DFT results

OH-terminated amorphous SiO2 (4.1 OH nm⁻²), reaction O-H* + Si3H8 → O-SiH2(SiH3)* + SiH4, surface cell area 1.45 nm²
functional: r²SCAN+rVV10
remark: one patch of a glass that a learned potential made; the slab has a lower form
length of the new Si-O bond in the product: 1.64 angstrom